DFT results

- gas-phase dissociative electron attachment e⁻ + InH2(NEtMe) → InH2⁻ + NEtMe: PBE0-D3(BJ)//ωB97X-D3(BJ) (remark: not checked against measurements) thermochemical threshold at 0 K 1.21 eV
- the gas-phase ion-pair formation e⁻ + AlCl2(NC4H8) → AlCl2⁻ + NC4H8⁺ (rearranged) + e⁻, ligand: pyrrolidino: B2GP-PLYP-D3(BJ)//ωB97X-D3(BJ) (remark: not checked against measurements) thermochemical threshold at 0 K 6.92 eV
- gas-phase ion-pair formation e⁻ + EtCHO → C2H5⁺ + HCO⁻ + e⁻, parent molecule: propanal: CCSD(T)//ωB97X-D3(BJ) (remark: not checked against measurements) thermochemical threshold at 0 K 11.31 eV
- gas-phase dissociative electron attachment e⁻ + Co(CO)(NO)(CNMe) → Co(CO)(CNMe)⁻ + NO, CNMe: methyl isocyanide: B2GP-PLYP-D3(BJ)//ωB97X-D3(BJ) (remark: not checked against measurements; a ground state's spin is unsure) thermochemical threshold at 0 K 1.26 eV
- the gas-phase dissociative electron attachment e⁻ + CH2Br2 → CHBr2⁻ + H: PBE0-D3(BJ)//ωB97X-D3(BJ) (remark: not checked against measurements) thermochemical threshold at 0 K 2.42 eV
- gas-phase ion-pair formation e⁻ + Ta(NtBu)Br2 → Ta(NtBu)Br⁺ + Br⁻ + e⁻: B2GP-PLYP-D3(BJ)//ωB97X-D3(BJ) (remark: not checked against measurements) thermochemical threshold at 0 K 8.21 eV
- gas-phase dissociative electron attachment e⁻ + CH2SiMe3 → CH3Si(CH)(CH3)2 + H⁻, parent molecule: trimethylsilylmethyl radical: B2GP-PLYP-D3(BJ)//ωB97X-D3(BJ) (remark: not checked against measurements) thermochemical threshold at 0 K 3.82 eV
- the gas-phase dissociative electron attachment e⁻ + TaO(OH)2 → TaO(OH) + OH⁻: r2SCAN-D4//ωB97X-D3(BJ) (remark: not checked against measurements) thermochemical threshold at 0 K 3.98 eV
- F⁻ + BCl⁺ ion-pair channel of gas-phase BFCl under electron impact: r2SCAN-D4//ωB97X-D3(BJ) (remark: not checked against measurements) thermochemical threshold at 0 K 12.03 eV
- the gas-phase dissociative ionization e⁻ + AlCl2(dmae) → AlCl(dmae) + Cl⁺ + 2 e⁻, dmae: 2-dimethylaminoethoxo: ωB97M-V//ωB97X-D3(BJ) (remark: not checked against measurements) thermochemical threshold at 0 K 18.52 eV
- gas-phase dissociative ionization e⁻ + InMe2I → InMeI + CH3⁺ + 2 e⁻: B2GP-PLYP-D3(BJ)//ωB97X-D3(BJ) (remark: not checked against measurements) thermochemical threshold at 0 K 12.31 eV
- the gas-phase dissociative electron attachment e⁻ + PF2 → PF + F⁻: ωB97M-V//ωB97X-D3(BJ) (remark: not checked against measurements) thermochemical threshold at 0 K 1.87 eV
- gas-phase dissociative ionization e⁻ + MeNHNH2 → CH3NHNH + H⁺ + 2 e⁻, parent molecule: methylhydrazine: ωB97M-V//ωB97X-D3(BJ) thermochemical threshold at 0 K 16.83 eV
- gas-phase dissociative ionization e⁻ + Si(iPr)Cl2 → SiCl2 + iPr⁺ + 2 e⁻: CCSD(T)//ωB97X-D3(BJ) (remark: not checked against measurements) thermochemical threshold at 0 K 9.18 eV
- gas-phase dissociative ionization e⁻ + SiH(NEt2)2 → Si(NEt2)2⁺ + H + 2 e⁻: ωB97M-V//ωB97X-D3(BJ) (remark: not checked against measurements) thermochemical threshold at 0 K 8.97 eV
- the gas-phase dissociative ionization e⁻ + AlMe(NH2)2 → AlMe(NH2)⁺ + NH2 + 2 e⁻: B2GP-PLYP-D3(BJ)//ωB97X-D3(BJ) (remark: not checked against measurements) thermochemical threshold at 0 K 10.93 eV
- gas-phase dissociative electron attachment e⁻ + WO2(OH)(OtBu) → WO2(OH) + OtBu⁻: PBE0-D3(BJ)//ωB97X-D3(BJ) (remark: not checked against measurements) thermochemical threshold at 0 K 3.09 eV
- the gas-phase dissociative ionization e⁻ + CFClI2 → CClI2 + F⁺ + 2 e⁻: B2GP-PLYP-D3(BJ)//ωB97X-D3(BJ) (remark: this method's mean absolute error is over its lab check's limit) thermochemical threshold at 0 K 21.58 eV
- the gas-phase dissociative ionization e⁻ + GeH2(SiH3) → GeH(SiH3)⁺ (rearranged) + H + 2 e⁻: B2GP-PLYP-D3(BJ)//ωB97X-D3(BJ) (remark: not checked against measurements) thermochemical threshold at 0 K 10.47 eV
- gas-phase dissociative ionization e⁻ + Se(NMe2)(OH) → Se(OH) + NMe2⁺ + 2 e⁻: r2SCAN-D4//ωB97X-D3(BJ) (remark: not checked against measurements; a ground state's spin is unsure; the ion is taken intact, though it has a lower isomer) thermochemical threshold at 0 K 10.68 eV
- ionizing collision of an electron with a free Si3Cl8 molecule producing SiCl3SiClSiCl3 + Cl⁺ + 2e, parent molecule: octachlorotrisilane: ωB97M-V//ωB97X-D3(BJ) (remark: not checked against measurements) thermochemical threshold at 0 K 17.51 eV
- the gas-phase ion-pair formation e⁻ + GeCl3(OiPr) → GeCl3⁻ + OiPr⁺ (rearranged) + e⁻: r2SCAN-D4//ωB97X-D3(BJ) (remark: not checked against measurements) thermochemical threshold at 0 K 5.42 eV
- NH2⁻ formation from gaseous Rh(NH2)3 by electron-induced ion-pair dissociation, leaving Rh(NH2)2⁺: PBE0-D3(BJ)//ωB97X-D3(BJ) (remark: not checked against measurements; a ground state's spin is unsure) thermochemical threshold at 0 K 9.94 eV
- gas-phase dissociative electron attachment e⁻ + TaCl2(NMe2) → TaCl(NMe2)⁻ + Cl: r2SCAN-D4//ωB97X-D3(BJ) (remark: not checked against measurements; a ground state's spin is unsure) thermochemical threshold at 0 K 4.46 eV